Simulation summary

monoclinic HfO<sub>2</sub> in P2<sub>1</sub>/c, monoclinic, complex of a N-for-O substitution and a Si-for-Hf substitution, charge state -1, at the O site coordinated by 4 Hf at 2.14–2.25 Å | DFT-r2SCAN (remark: such values missed their lab check, which had only other elements; the frozen core may make Hf's shifts 10 to 20% too large) | initial-state Hf 4f binding-energy shift from the perfect crystal (one atom 2.5 Å from the defect's centre): -0.31 eV | initial-state Hf 4f binding-energy shift from the perfect crystal (one atom 2.7 Å from the defect's centre): -0.27 eV | initial-state Hf 4f binding-energy shift from the perfect crystal (one atom 2.8 Å from the defect's centre): -0.35 eV | initial-state Hf 4f binding-energy shift from the perfect crystal (one atom 3.5 Å from the defect's centre): -0.15 eV | initial-state Hf 4f binding-energy shift from the perfect crystal (one atom 3.9 Å from the defect's centre): -0.44 eV | initial-state Hf 4f binding-energy shift from the perfect crystal (one atom 4.1 Å from the defect's centre): -0.45 eV